Simulation summary

the reaction BH3* + F* → BH2* + HF* on Mo(110) precovered with 10.7 F per nm², 1.12 nm² cell; rev-vdW-DF2 (remark: not checked against measurements; the layer rearranges into a higher form than its reference, and a lower one may exist; an adsorbed state may be short-lived; the layer has a lower arrangement that the search missed); reaction energy E_rxn, non-interacting separate adsorbates 0.85 eV
Mo(NH)(OH)* → Mo(H₂O)N* on the Mo/N-terminated β-Mo₂N(001) surface; rev-vdW-DF2 (remark: this method puts whole depositions too far uphill); reaction energy E_rxn, non-interacting separate adsorbates 1.48 eV